First-principles data

r2SCAN run on CaRhZn (Pnma), (010) surface, 6.6 Å film finished: DOS within ~0.2 eV of EF = 0.453 states/eV per atom
PBEsol run on La4As2TeS(110) slab (Imma, no. 74), d_slab = 15.3 Å finished: DOS within ~0.2 eV of EF = 0.464 states/eV per atom
PBEsol run on Tl2PdClBr3 (Amm2), (010) surface, 20.2 Å film finished: surface formation energy = 0.2 J/m²
HISS run on Mg2Pd5Al(100) slab (Pbam, no. 55), d_slab = 10.8 Å finished: calculated band gap = 0.0 eV
PBEsol run on NbRuP(010) slab (Pnma, no. 62), d_slab = 3.7 Å finished: surface formation energy = 2.7 J/m²
PET-OMat-S (machine-learned potential) run on In2Ga2P3As (R3m, no. 160), neutral H at an interstitial site, 48-atom supercell, elemental reference states finished: defect formation energy = 0.8 eV
LDA run on RuCo2Ag (P3m1, no. 156) (remark: doubtful: it includes the strain energy of another functional's geometry) finished: ΔHf = 0.4 eV atom⁻¹
LDA run on Sc5GeTe5 (P-1, no. 2), Se substitutional on Te (site 3 of 3), on 1 of 15 sublattice sites finished: DOS within ~0.4 eV of EF = 0.317 states/eV per atom
HSE06 run on Mg3RhCu2, thin (110)-oriented layer, about 9 Å thick, with zinc in place of the outermost magnesium (remark: doubtful) finished: DOS within ~0.2 eV of EF = 0.364 states/eV per atom
HSE06 run on Ti2W3, thin (0001)-oriented layer, thickness ≈ 9 Å, indexed as {111} in the underlying cubic cell, Ta substituted for the outermost Ti finished: WF = 3.6 eV
HISS run on PdNiAu6(100) slab (I4/mmm, no. 139), d_slab = 6.0 Å finished: calculated band gap = 0.0 eV
PBEsol run on Co4Pt5Zn (P4/mmm, no. 123), Fe substitutional on Pt (site 1 of 3), 5% Fe doping finished: DOS within ~0.4 eV of EF = 1.004 states/eV per atom, spin polarization ratio near the Fermi energy = -54.21 %, highest spin moment of any atom = 2.811 μB
HSE06 run on HfTaV2Ge2 (P4mm, no. 99), neutral Hf-on-vanadium antisite, 24-site supercell finished: DOS within ~0.4 eV of EF = 0.320 states/eV per atom
PBEsol run on Co7Ag (Cm) finished: net spin moment = 1.4 μB/atom
TM run on CaTl2I4 (C2/m), (100) surface, 6.5 Å film finished: calculated band gap = 2.7 eV
LDA run on InGa6P7 (P1, no. 1), neutral In self-interstitial, 28-atom supercell, elemental reference states (remark: doubtful: it includes the strain energy of another functional's geometry) finished: defect formation energy = 3.7 eV
mBEEF run on SnGe5SSe5 (Pm, no. 6), Te substitutional on Se (site 5 of 5), on 1 of 10 sublattice sites (remark: doubtful: it includes the strain energy of another functional's geometry) finished: substitutional energy = 0.2 eV
HSE06 run on Nb2Mo2CN3 (P2/m) (remark: doubtful: it includes the strain energy of another functional's geometry) finished: ΔHf = -0.7 eV atom⁻¹
LDA run on SrO3 (Aea2, no. 41) finished: reciprocal of the direction-averaged inverse hole effective mass = 2.040 m₀
PBEsol run on In3GaAl2P6 (Pm, no. 6), neutral vacant Al site (site 2 of 2), 24-atom supercell, elemental reference states (remark: doubtful) finished: defect formation energy = 4.7 eV
r2SCAN run on TiNbWAl (P4mm), (110) surface, 4.6 Å film finished: surface formation energy = 2.4 J/m²
r2SCAN run on Fr2MgF4 (I4/mmm), (100) surface, 4.2 Å film finished: VBM depth below vacuum = 6.5 eV
r2SCAN run on In2ZrBr6 (R-3, no. 148) (remark: doubtful: it includes the strain energy of another functional's geometry) finished: ΔHf = -1.4 eV atom⁻¹
PBEsol run on NbIr2 (I41/amd, no. 141) finished: mean atomic volume = 15 A^3/atom